First-principles data

[HSE06] hexagonal InN: calculated smallest direct gap = 0.721 eV; vs expt.: band gap 0.7 eV (wurtzite, 298 K, approximate)
[AM05] intermetallic TaMo in P4/nmm, #129: density of states within about 0.2 eV of the Fermi level = 0.580 states/eV per atom, mean Fermi velocity = 7.359 10⁵ m/s
[PBE0@PBE] wurtzite MgSe in P63mc, +2% biaxial strain in the (0001) plane: calculated smallest direct gap = 3.998 eV; vs expt.: unstrained MgSe (zinc blende, F-43m): band gap 4.05 eV (300 K)
[WC] AgCd in Pm-3m, at 6 GPa (remark: without LO-TO splitting): highest zone-center phonon = 157 cm⁻¹